First-principles data

ωB97X-D3(BJ) run on RuCl₂(CO)₃ + HCOOH → Ru(HCOO)Cl(CO)₃ + HCl TS (protolysis, gas phase), singlet path finished: H···Cl separation in the nascent bond = 1.41 Å, Mayer bond order of the developing hydrogen–chlorine bond = 0.71
r2SCAN run on baddeleyite (ZrO₂), Fe substituting for Zr, net spin 6 μB at charge +2 and 5 μB at charge +1 (remark: the spin is unsure; one charge would lose its carrier to a band) finished: generalised configuration coordinate offset ΔQ between the +2 and +1 charge states = 2.06 amu^½ Å, maximum ionic displacement between the +2 and +1 charge states = 0.14 Å
r2SCAN+rVV10 run on Ta(NtBu)(NEt2)3 adsorbed on Ge(100)-(2×1), with one H on each dimer atom, coverage 0.39 per nm², intact finished: Bader charge on the adsorbate (net, positive for electron loss) = -0.04 e, vacuum level shift upon adsorption = -0.15 eV
PBEsol run on polar orthorhombic (Pca21) HfO₂ with Y on 6.25% of the cation sites and Ta on 6.25% of the cation sites, (001) film at 0% biaxial strain, one quasi-random Hf28Y2Ta2O64 cell, lowest unconstrained path found for polarization reversal in 32 formula units (remark: not checked against measurements) finished: ΔEsw (switching barrier) = 35.8 meV per formula unit
HISS run on interstitial H near the Al₂O₃/GaAs(001) interface, the GaAs being As-terminated, 3.5 Å into the amorphous Al2O3 from interface 2, the lower As-terminated (001) face of GaAs against Al2O3, bonded to 1 O at charge +1, bonded to 1 Al at charge -1 (remark: one site in one model; shallow levels aren't counted) finished: stable charge state q for EF anywhere in the GaAs band gap = -1 e
HSE06 run on Si on Ga's site with added H near the interface of Si3N4 on the polar faces of GaN, 3.3 Å into the GaN from interface 1, the Ga face, (0001), of GaN against Si3N4 (remark: one site in one model; the passivant doesn't stay bonded at the defect; its depth differs with its charge; not checked against measurements) finished: hydrogen binding energy (positive when bound, relative to the free atom) for a charge-conserving reaction at q = +1 = 0.83 eV
HSE06 on r2SCAN geometries run on amorphous In-Ga-Zn oxide (In:Ga:Zn = 3:2:1), O atom (bonded to 2 In and 2 Ga at 1.85 to 2.63 Å), defect-free, quenched sample 3 (remark: such values missed their lab check; a learned potential made the glass) finished: ¹⁷O quadrupolar coupling constant C_Q = 4.08 MHz
rev-vdW-DF2 run on dissociation of adsorbed N₂H₄ into adsorbed NH₂NH and H on Ru(101̄5) with 1.8 preadsorbed ethylbenzene molecules per nm², 1.69 nm² cell, PhEt: ethylbenzene (remark: not checked against measurements) finished: reaction energy with each species adsorbed separately = -0.80 eV